Within PBE, CuNi2O3 [P-3m1] is found to have a net spin moment of 0.50 μB per atom.
Within PBE, tetragonal Co1 Fe2 Rh1 [P4/mmm] is found to have a net spin moment of 2.14 μB per atom.
L10 CoPd was studied in PBEsol, where its net spin moment equals 1.12 μB per atom. As measured, CoPd (phase not stated) has a saturation moment per atom of 1.16 μB.
Within LDA, face-centered cubic cobalt is found to have a net spin moment of 1.60 μB per atom. Measurements on it find a saturation moment per atom of 1.753 μB (fcc, 0 K).
Within PBE, cubic Co3 Ta1 [Pm-3m] (on the lattice of TaRu3) is found to have a net spin moment of 0.46 μB per atom.
PdNi [Fd-3m] was studied in PBE, where its net spin moment equals 0.53 μB per atom.
Within r2SCAN, hexagonal vanadium monocarbide (VC) [P-6m2] (+1% biaxial strain in the (0001) plane) is found to have a net spin moment of 0.41 μB per atom.
Within PBE+U, orthorhombic Cu1 Mg1 O4 V1 [Cmcm] is found to have a net spin moment of 0.00 μB per atom.
tetragonal As1 Bi1 Ca1 Mn1 [I4/mmm] (+1.5% biaxial strain in the (001) plane) was studied in HSE03, where its net spin moment equals 0.00 μB per atom.
Within RPBE, NiAs-type MnSb [P63/mmc] (spins alternating (10-10) planes) is found to have a net spin moment of 0.00 μB per atom. Experiment gives MnSb (P63/mmc) a saturation moment per atom of 1.75 μB.
tetragonal Fe2 Ni1 Ru1 [P4/mmm] was studied in LDA, where its net spin moment equals 1.46 μB per atom.
rhombohedral Fe3 In1 O6 [R3] (-1.5% biaxial strain in the (0001) plane) was studied in LDA, where its net spin moment equals 0.50 μB per atom.
trigonal Co2 Fe3 Ni1 [P-3m1] was studied in r2SCAN, where its net spin moment equals 2.22 μB per atom.
cubic nickel (Ni) [Fm-3m] was studied in AM05, where its net spin moment equals 0.65 μB per atom. In experiments on it, the saturation moment per atom is 0.6 μB (bulk value).
Within LDA, tetragonal Mn1 Ni6 Pt1 [P4/mmm] is found to have a net spin moment of 0.80 μB per atom.
Within PBEsol, cubic Al1 Ni2 W1 [Fm-3m] (on the lattice of WRu2Al) is found to have a net spin moment of 0.00 μB per atom.
Within PBE+U, orthorhombic F9 Fe2 K3 Mg1 [Cmmm] is found to have a net spin moment of 0.00 μB per atom.
trigonal Ag2 Al3 Co1 [P3m1] (spins ferromagnetic) was studied in LDA, where its net spin moment equals 0.13 μB per atom.
Within PBEsol, NbMnB4 [Pmmm] is found to have a net spin moment of 0.00 μB per atom.
Within PBE, cubic La2 Mn1 Ni1 O6 [Fm-3m] is found to have a net spin moment of 0.50 μB per atom. As measured, La2 Mn1 Ni1 O6 (double perovskite, P21/c) has a saturation moment per atom of 0.496 μB (ceramic, low temperature).
orthorhombic Ga1 Mg2 Ni1 O5 [Ima2] was studied in PBE+U, where its net spin moment equals 0.11 μB per atom.
2H-silver nickelate [P63/mmc] was studied in r2SCAN+rVV10, where its net spin moment equals 0.25 μB per atom.
trigonal S3 Se3 Sn2 V1 [P3m1] (-3.6% uniaxial strain along [1-100]) was studied in LDA, where its net spin moment equals 0.11 μB per atom.
Within HSE06, tetragonal Ba2 O6 Ru1 Sn1 [P4/mmm] is found to have a net spin moment of 0.20 μB per atom.